| Crystal | Space group | Case | Method | Remark | C_Q(⁹¹Zr) [MHz] |
|---|---|---|---|---|---|
| monoclinic ZrO2 | P21/c | vacancy of O, charge +1, spin 1/2, on the O site with 3 Zr at a mean 2.09 Å, about C1 symmetry, nucleus: Zr with 6 O at 2.05 to 2.17 Å, 4.15 Å from the atom with the most spin | PBEsol on HSE06 geometries | not checked against measurements | -61.6 |